Crystal & System & Functional & Remark & E_TS − E(separated reactants) [eV] & Activation barrier relative to the adsorbed state [eV] & TS energy on the inhibited surface relative to that on the uninhibited surface, each at its best site [eV] \\
\hline
amorphous SiO2 with 4.1×10¹⁴ OH/cm² & reaction O-H* + MoOF4 → O-MoOF3* + HF at a full inhibitor layer of (dimethylamino)trimethylsilane (bound by SiMe3(NMe2) + H* → SiC3H9* + C2H7N; 2.8 per nm²), cell footprint 1.45 nm² & HSE06-D3(BJ)//r2SCAN+rVV10 & not checked against measurements; an unconfirmed saddle; one patch of a glass that a learned potential made; the slab has a lower form & 1.17 & 1.71 & 1.68 \\